Calculated properties

| Crystal | Symmetry | Method | Onset of direct absorption at 1 per μm [eV] | Computed onset above band gap [eV] | Onset of direct absorption at 10 per μm [eV] | Direct absorption at 589 nm [per μm] | Efficiency of an ideal solar cell 0.5 μm thick by direct absorption [%] |
|---|---|---|---|---|---|---|---|
| GdScO3 | P63/mmc | r2SCAN shifted to the HSE06 gap | 5.82 | 1.01 | 6.39 | 0.00 | 0.0 |